Computed values

| compound | symmetry | system | method | remark | result |
|---|---|---|---|---|---|
| rutile SnO₂ | P4₂/mnm | interstitial antimony, in the lowest-energy configuration along its migration path | DD-r²SCAN | not checked against measurements | lowest principal value of the force dipole tensor at defect charge q = +3, Fermi level at the top of the valence band (positive when it dilates the crystal) 28.6 eV; intermediate principal component of the defect elastic dipole in charge state +3, Fermi energy at the valence-band maximum, positive for a defect that expands the host 36.0 eV; largest principal elastic dipole component, q = +3, Fermi level referenced to and set at the VBM (positive sign for lattice dilation) 37.3 eV |
| (011̄2) surface of GaF₃ with one extra GaF₃ unit | - | reaction Ga* + 3 F* + NH3(g) → GaF3(NH3)(g) at the added Ga atom (originally bonded to 6 F), 2.01 nm^2 surface supercell | ωB97M-V//r²SCAN+rVV10 | not checked against measurements | overall reaction energy per removed atom 1.14 eV |
| CH₃NH on the (001) face of Al/Cu-terminated η2-CuAl in the b < c < a setting | - | - | RPBE//rev-vdW-DF2 | the same calculation in rev-vdW-DF2 missed its lab check | formation energy w.r.t. CH₄(g) + NH₃(g) + H₂(g) 0.36 eV |
| sapphire (Al₂O₃) | - | hafnium-carbon pair (Hf_Al–C_Al), charge +1, spin 1/2, about C3 symmetry, nucleus: Al with 6 O at 1.77 to 2.21 Å, 3.0 Å from the atom with the most spin, mean of 3 alike | PBEsol on HSE06 geometries | this charge is never the stable one; the isotropic part lacks core polarization | ²⁷Al Fermi contact coupling A_iso 8.54 MHz; b(²⁷Al) = (A_∥ − A_iso)/2 1.23 MHz |
| the reaction Rh(hfac)(CO)2* → Rh(hfac)(CO)* + CO* on Rh(111) precovered with 0.6 hfac per nm² | - | 1.57 nm² cell, hfac: hexafluoroacetylacetonate | RPBE//rev-vdW-DF2 | - | intrinsic activation energy of the surface step, from the adsorbed reactant 0.08 eV; TS energy vs. gas-phase reactant 0.14 eV; difference in gas-referenced transition-state energy between the covered and clean surfaces (covered − clean) 0.28 eV |
| rutile GeO₂ | - | ruthenium incorporated on the germanium sublattice, charge 0, spin 1, about D2h symmetry, nucleus: Ge with 6 O at 1.88 to 1.91 Å, 3.44 Å from the atom with the most spin, mean of 4 alike | hybrid DFT (HSE06) | the isotropic part lacks core polarization | smallest-magnitude principal value of the ⁷³Ge hyperfine tensor 0.94 MHz; germanium-73 hyperfine tensor eigenvalue with the middle absolute value 1.03 MHz; ⁷³Ge A-tensor eigenvalue of largest magnitude 1.09 MHz |
| bilayer of BiTeCl (Cl-Bi-Te from the bottom) on BiTeCl (Te-Bi-Cl from the bottom) in AbC AbC stacking | - | atomic planes listed from the bottom, A/B/C for anions and a/b/c for cations | optB86b-vdW | not checked against measurements; sensitive to the choice of valence shells | interlayer spacing d (between the facing atomic planes) 2.688 Å |
| BN | F-43m | Mn on B's site, charge +1, spin 1/2, about D2d symmetry, nucleus: Mn with 4 N at 1.75 Å, part of the defect and with the most spin | hybrid DFT (HSE06) | transition-metal guests' couplings missed their lab check; the orbital term is left out, and may be large | ⁵⁵Mn principal hyperfine coupling constant of smallest magnitude -201 MHz; intermediate-magnitude principal value of the ⁵⁵Mn hyperfine tensor -201 MHz; largest-magnitude principal value of the ⁵⁵Mn hyperfine tensor 241 MHz; core contribution to the isotropic hyperfine coupling A_iso(⁵⁵Mn) -252 MHz |
| second intermediate of Si-N bond breaking in the aqueous etching of SiCN by H₃PO₄ (modeled with the SiF₃-NHSi(CH₃)₃ cluster) | - | 3 further explicit waters, etchant at 1 mol/L, associative path; at this point: adduct | ωB97M-V/SMD//B3LYP-D4 | - | WBI of the Si–N bond to the leaving group 0.50; charge of the central Si in Knizia's intrinsic atomic orbital scheme 2.01 e; leaving-nitrogen IAO charge -0.93 e; Wiberg bond order (WBO) of the new silicon–oxygen bond 0.65 |
| Zr on the Hf sublattice at the (1̄11) twin boundary of monoclinic HfO₂ | - | charge state q = 0, one solute per 1.32 nm² of boundary | DFT (r2SCAN) | not checked against measurements | Rice-Wang ΔW_sep per solute, no solute migration to a better surface site after cleavage (< 0 embrittling) 0.05 eV; solute-induced change in work of separation, without solute migration to a more stable surface site 0.01 J m⁻²; energy to transfer the solute from a substitutional site in bulk HfO₂ to the free-surface site where cleavage leaves it -0.06 eV |
| w-AlN | - | yttrium incorporated on the aluminum sublattice, charge +1, spin 1/2, about Cs symmetry, nucleus: Al with 4 N at 1.85 to 1.91 Å, 1.91 Å from the atom with the most spin, mean of 2 alike | DD-PBE0 on HSE06 geometries | the isotropic part lacks core polarization | ²⁷Al Fermi contact coupling A_iso -26.3 MHz; b(²⁷Al) = (A_∥ − A_iso)/2 0.76 MHz |
| clean (111) surface of Cu | - | reaction SiH3* → SiH2* + H* (further dissociation; following SiH4 → SiH3* + H*; the grafted Si is bonded to three Cu of the surface), periodic surface cell, 0.88 nm² | r²SCAN+rVV10 | - | ΔZPE‡ -0.08 eV; zero-point vibrational contribution to the energy of reaction -0.04 eV |
| cubic SrTiO₃ | Pm3̄m | scandium incorporated on the titanium sublattice, Δμ_i = 0 for all elements, relative to the elemental phases | r²SCAN with HSE06 band edges | not checked against measurements | formation energy (E_F = E_g/2) 0.76 eV; favoured charge state with the Fermi energy at the middle of the band gap -1 e |
| reaction Ru(acac)3* → Ru(CH3C(O)CC(CH3)O)(acac)2* + H* on Al-terminated RuAl(100) precovered with 4.3 C2H5 per nm² | - | 1.61 nm² cell, acac: acetylacetonate | harmonic transition-state theory on optB88-vdW//rev-vdW-DF2 | the same calculation in rev-vdW-DF2 missed its lab check on clean surfaces' barriers; may be too fast, as any rise to the separated fragments isn't counted | decadic logarithm of the forward rate coefficient in s⁻¹ at 200 °C -10.2; decadic logarithm of the forward rate coefficient in s⁻¹ at 300 °C -6.0; decadic logarithm of the forward rate coefficient in s⁻¹ at 400 °C -3.1; log₁₀ of the reaction probability per gas-surface collision at 300 °C, without blocking by the layer -18.9 |
| Si₄₀O₇₀ model of amorphous SiOₓ with x = 1.75 | - | reaction Si-O + H2 → Si-H + H-O of one molecule with one Si-O bond, scissile bond of 1.63 Å chosen to give a low-energy product, attacked Si center 4-fold coordinated by O, departing O 2-fold by Si with a bond angle of 139° | rev-vdW-DF2 on r²SCAN+rVV10 geometries | the same calculation in r2SCAN+rVV10 missed its lab check on reaction energies; the glass is a bond-switching model | energy change on reaction, starting from the free gas and the gas-free glass (negative when favoured) 0.48 eV |
| one H2 molecule on free-standing monolayer 1H-MoS2 with a vacancy of one Mo and three of its S neighbours (cut from the upper face) | - | chemisorbed | r²SCAN+rVV10 | the defect has reconstructed, with an atom moved to another site; one such state, which may not be the lowest | height of its centre of mass above the sheet's mid-plane 1.45 Å; in-plane c.m. offset from the middle of the defect 2.02 Å; acute angle between the molecular axis and the sheet normal 86 °; net molecular charge (Bader) 0.00 e; d_min(H_mol–Mo_sheet) 2.02 Å; intramolecular H-H bond length 0.789 Å |
| O_i near the SiO₂/4H-SiC interface on the polar c-plane faces | - | 3.1 Å into the amorphous SiO2 from interface 1, the Si face, (0001), of 4H-SiC against SiO2, bonded to 1 O + 1 Si at charge 0, bonded to 2 Si at charge -2 | hybrid DFT (HSE06) | one site in one model | total spin moment in charge state -2 0.00 μB; shortest bond distance from the O atom, to a neighbouring Si, charge state -2 1.610 Å; q_IAO(O), charge state -2 -0.96 e |
| amorphous Ga-Zn mixed oxide with a molar Ga-to-Zn ratio of 1:2 | - | Zn atom (bonded to 5 O; 3.62 Å from the defect) at an O vacancy holding one H (charge -1; as H on metal; the missing O was bonded to 1 Ga and 3 Zn; nearest metals Ga at 1.7 Å, Zn at 1.9 Å, Zn at 2.1 Å, Zn at 2.3 Å and Ga at 3.5 Å) | DFT (r2SCAN) | such values missed their lab check; a learned potential made the glass; metals trap two of the electrons, and in HSE06 such forms are almost never as stable as charge +1 | QCC C_Q for Zn-67 -12.0 MHz; asymmetry parameter η of the electric field gradient tensor 0.25 |
| C on O's site with added H near the interface of amorphous Al2O3 on β-Ga2O3(-201) | - | interface 1, 3.4 Å deep in β-Ga₂O₃ | HISS | one site in one model; a metastable level in HSE06; the same calculation in HSE06 missed its lab check | (+2/+1) charge transition level above the VBM of β-Ga₂O₃ 2.69 eV; (+1/0) charge transition level above the VBM of β-Ga₂O₃ 3.61 eV; (0/-1) charge transition level above the VBM of β-Ga₂O₃ 3.26 eV |
| cluster of 4 Pt atoms on a MoSe₂ monolayer | - | lowest total energy among the structures sampled, no cluster-surface reaction | rev-vdW-DF2 | the same calculation in r2SCAN+rVV10 missed its lab check; the program warned about an electronic state | cluster binding energy per atom with respect to atoms in vacuum (> 0 if bound) 3.80 eV |
| β-Si3N4(0001) with 6.0 NH2 and 6.0 NH per nm² | - | band of the antisymmetric Si-N stretch of NH bonded to two Si (one mode per cell) at the reacting site after the step N-H* + Hf(NMe2)4 → N-Hf(NMe2)3* + HNMe2, 1.5 nm² cell | rev-vdW-DF2 | such values missed their lab check in r2SCAN+rVV10; the product may have lower forms | ν̃_harm 907 cm⁻¹ |
| O(2×2)/Ru(0001) surface with hcp-site O at 1/4 ML coverage | - | C atom (bonded to 2 H, N and C; C-N 1.47 Å, C-C 1.52 Å) of intact adsorbed Hf(NEtMe)4, surface coverage 0.57 nm⁻² | r²SCAN ΔSCF on r²SCAN+rVV10 geometries | its lab check passed, but had no case like this | C 1s core-level binding energy (CLBE, Fermi-level reference, aligned to one measured peak) 285.42 eV |
| Ta4N3 | I4/mmm | vacancy-ordered rock-salt structure | PBEsol on r²SCAN geometries | - | E_form -1.1 eV/atom |
| IrO2 | P42/mnm | Hf on Ir's site, rich limits set by the pure elements or spontaneous vacancies, ignoring other compounds | optB86b-vdW on r²SCAN geometries | not checked against measurements | solution energy of Hf under Ir-rich conditions, relative to bulk Hf -7.05 eV; solution energy of Hf under O-rich conditions, relative to bulk Hf -9.89 eV |
| amorphous InGaZnO_x (In/Ga/Zn molar ratio 2/1/1) | - | O atom (bonded to 2 In and 1 Ga; 3.51 Å from the defect) at an O vacancy holding two H (charge 0; as two H on metals; the missing O was bonded to 3 In; nearest metals In at 1.9 Å, In at 2.1 Å, In at 2.3 Å, In at 3.1 Å and Ga at 3.4 Å) | LAK on r²SCAN geometries | such values missed their lab check; a learned potential made the glass | C_Q(¹⁷O) 5.17 MHz |
| intermediate of the gas-phase ligand exchange Hf(N(CH3)2)4 + Al(CH3)2Cl → Hf(N(CH3)2)3Cl + Al(N(CH3)2)(CH3)2 | - | in the singlet state, with the new bonds and those yet to be cleaved | ωB97X-D3(BJ) | - | S − ΣS(free reactants) at 298 K, 1 bar -219.7 J/(mol K); Σq_Hirshfeld (atoms of reactant 1) 0.14 e |
| bare zinc-blende ZnS(110) | - | C atom (bonded to 2 H, O and C) of intact adsorbed EtOH, surface coverage 0.82 nm⁻² | PBEsol ΔSCF on r²SCAN+rVV10 geometries | not checked against measurements | C 1s core-electron binding-energy shift referenced to the C with 2 H, O and C neighbours in gas-phase EtOH -0.41 eV |
| NbAl3 | I4/mmm | D022 structure, in tension along [001], other stresses relaxed | DFT-PBEsol | - | true tensile stress at 1% strain 2.65 GPa; true tensile stress at 2.5% strain 6.43 GPa; true tensile stress at 5% strain 12.2 GPa; true tensile stress at 7.5% strain 17.2 GPa; true tensile stress at 10% strain 21.4 GPa; true tensile stress at 12.5% strain 24.8 GPa |
| transition state in the aqueous cleavage of the Cd-Se bond of Cd(OH)(H2O)2-SeH (a cluster model of CdSe) by H3PO4 | - | 3 further explicit waters, etchant at 1 mol/L, direct path with no adduct; at this point: 2 Cd-O bonds form and Cd-Se breaks | B3LYP-D4/C-PCM | - | Cd–Se distance to the leaving group 3.315 Å; imag. freq. (abs. value) 66 cm⁻¹ |
| OH-terminated α-cristobalite SiO₂(101) with 4.9 single Si-OH groups per nm² | - | band of the torsion of OH bonded to Hf (one mode per cell) at the reacting site after the step O-Hf(NEtMe)(OH)2* + H2O → O-Hf(OH)3* + HNEtMe (earlier: Hf(NEtMe)4 binds at O-H and loses NEtMe as HNEtMe, then H2O replaces the grafted group's NEtMe with OH, releasing HNEtMe (twice)), supercell cross-section 1.6 nm² | r²SCAN+rVV10 | not checked against measurements; the product may have lower forms; less sure, as it couples to atoms that were held | infrared intensity I_⊥ (per cell, field perpendicular to the surface plane) 25 km/mol |
| gaseous SiMe3(NEtMe) | - | name: (ethylmethylamino)trimethylsilane | binary-encounter-Bethe (BEB) theory on G0W0 levels//ωB97X-D3(BJ) | not checked against measurements | electron-impact total ionization cross section (TICS) at 70 eV 24.7 Å²; electron-impact total ionization cross section (TICS) at 100 eV 23.8 Å²; electron-impact total ionization cross section (TICS) at 200 eV 18.6 Å²; electron-impact total ionization cross section (TICS) at 500 eV 10.7 Å²; electron-impact total ionization cross section (TICS) at 1000 eV 6.46 Å² |
| clean Ge(100)-p(2×2) surface with asymmetric dimers | - | C atom (in CH3; bonded to 3 H, and to Ge of the surface) of reacted Pt(MeCp)Me3 (split into C8H13Pt (on Ge) and CH3 (on Ge)), surface coverage 0.78 nm⁻² | HSE06 ΔSCF on r²SCAN+rVV10 geometries | its lab check passed, but had no case like this; other products may be lower | C 1s binding energy (referenced to the vacuum level of the adsorbate-free surface, calibrated to one measured line) 288.39 eV |